{"compound": "hexagonal Be3N2", "space_group": "P63/mmc, no. 194", "method": "r²SCAN", "shear modulus μ [GPa]": 189, "Young's modulus [GPa]": 442}
{"compound": "cubic ordered Zr0.5Ti0.5Al2", "space_group": "F-43m, no. 216", "method": "r²SCAN", "shear modulus μ [GPa]": 102, "Young's modulus [GPa]": 239}
{"compound": "V3CO3", "space_group": "Pm-3m", "method": "GGA-PBE", "shear modulus μ [GPa]": 146, "Young's modulus [GPa]": 368}
{"compound": "tetragonal Tl2Ag3InTe4", "space_group": "P42/mcm, no. 132", "method": "r2SCAN+rVV10", "shear modulus μ [GPa]": 7, "Young's modulus [GPa]": 19}
{"compound": "tetragonal RuPd2Be3", "space_group": "P4/mmm, no. 123", "method": "r²SCAN", "shear modulus μ [GPa]": 93, "Young's modulus [GPa]": 240}
{"compound": "La2Tb3Mg3", "space_group": "Pn-3m", "method": "GGA-PBE", "shear modulus μ [GPa]": 15, "Young's modulus [GPa]": 40}
{"compound": "orthorhombic Pr2Co3Si5", "space_group": "Ibam, no. 72", "method": "GGA-PBE", "shear modulus μ [GPa]": 60.9, "Young's modulus [GPa]": 159}
{"compound": "natisite-type Li2TiGeO5", "method": "r2SCAN+rVV10", "shear modulus μ [GPa]": 58, "Young's modulus [GPa]": 147}
{"compound": "monoclinic Mg2CdAs2", "space_group": "Cm, no. 8", "method": "r2SCAN+rVV10", "shear modulus μ [GPa]": 18, "Young's modulus [GPa]": 48}
{"compound": "hexagonal FeTiN2", "space_group": "P63/mmc, no. 194", "method": "r²SCAN", "shear modulus μ [GPa]": 109, "Young's modulus [GPa]": 285}
{"compound": "tetragonal Sc2ZnSi2", "space_group": "P4/mbm, no. 127", "method": "r²SCAN", "shear modulus μ [GPa]": 73, "Young's modulus [GPa]": 177}
{"compound": "trigonal TlPd2Se3", "space_group": "P-3m1, no. 164", "method": "r2SCAN+rVV10", "shear modulus μ [GPa]": 19, "Young's modulus [GPa]": 50}